Within hybrid DFT (HSE06), the (001) surface of AgInAl4Te8 in C2 (ending in half a plane of Te over Al, Te, Te and InAl, from the bulk band edges) is found to have an electron affinity (EA) of 4.17 eV.

The (011) face of farringtonite-type cobaltous phosphate (outermost layer O (out of PO), subsurface Co, O, P (out of PO) and O, from the bulk band edges) was studied in hybrid DFT (HSE06), where its electron affinity (EA) equals 3.04 eV.

Within r2SCAN+U, the (11-1) surface of Ge2MoO6 in C2/c (ending in O over Ge, from the bulk band edges) is found to have an electron affinity (EA) of 5.01 eV.

The (001) face of triclinic H10Mn3N4O2S8Sb4 in P-1 (outermost layer Sb, subsurface S, S, Sb and S, from the bulk band edges) was studied in r2SCAN+rVV10, where its electron affinity (EA) equals 4.17 eV.

Within hybrid DFT (HSE06), the (100) surface of Cs2NaInF6 in Fm-3m (ending in half a plane of Cs over F, from the bulk band edges) is found to have an electron affinity (EA) of 0.39 eV.

Within hybrid DFT (HSE06), the (210) face of cubic S8SnV4 in F-43m (outermost layer S, subsurface S (out of 3 S), V, 2 S (out of 3 S), V and Sn, from the bulk band edges) is found to have an electron affinity (EA) of 4.84 eV.

Within hybrid DFT (HSE06), the (001) face of monoclinic CdCu2GeSe2Te2 in C2 (outermost layer half a layer of Cd, subsurface Te, from the bulk band edges) is found to have an electron affinity (EA) of 4.42 eV.

The (100) face of orthorhombic CrS3Th in Pnma (outermost layer 2 S, subsurface Th and S, from the bulk band edges) was studied in DFT (r2SCAN), where its electron affinity (EA) equals 4.36 eV.